DFT results

r2SCAN predicts that a neutral missing Se atom (next to 1 Ac, 2 Bi and 3 Na) in sodium actinium bismuth selenide (Na2AcBiSe4) (P2/m, monoclinic) (32-atom cell) has an average outward breathing displacement of the defect's nearest neighbours of 0.058 Å and a maximum atomic displacement in the host lattice of 0.443 Å.
vdW-DF-C09 gives a sheet of PtNb2Te6 (C2/m) (1 layer) a DOS within ~0.2 eV of EF of 0.242 states/eV per atom.
PBEsol predicts that an intermetallic Fe2Pt3(010) slab (Fdd2, orthorhombic) (6.5 Å film) has an average nearest-neighbor distance ⟨dNN⟩ of 2.515 Å, an extent of the slab's atomic coordinates along the surface normal of 5.195 Å and a minimum interatomic distance of 2.485 Å.
PBEsol predicts that a neutral C vacancy (site 3 of 3) in Zr2Nb2C3 (R3m) (28-atom cell) has a DOS within ~0.4 eV of EF of 0.497 states/eV per atom.